We ran PBEsol on r²SCAN geometries on the recoil ejection of SiCl from the surface of initially clean Si(100)-p(2×2) (asymmetric dimers) with 3.4 Cl/nm² added (recoil group: whole SiCl, direction: outward normal, Si-Si bonds to surface: 3, depth of group's Si below highest atom: 1.94 Å, cell: 1.18 nm², temperature: 0 K) (remark: the same calculation in r2SCAN missed its lab check on differences between elements' cohesive energies) and found that its frozen-geometry removal energy E$_{rem}$ of neutral SiCl is 5.92 eV.

We ran PBEsol on r²SCAN geometries on the recoil ejection of SiCl from the surface of Si$_{0.5}$Ge$_{0.5}$(100)-2×1 passivated with one chlorine atom per dimer atom (kick along the outward normal to the group SiCl as a whole, which has 1 Si-Si and 2 Si-Ge bonds to the surface and whose Si lies 2.05 Å below the highest atom, 1.22 nm² cell at 0 K) (remark: not checked against measurements) and found that its frozen-geometry removal energy E$_{rem}$ of neutral SiCl is 5.67 eV.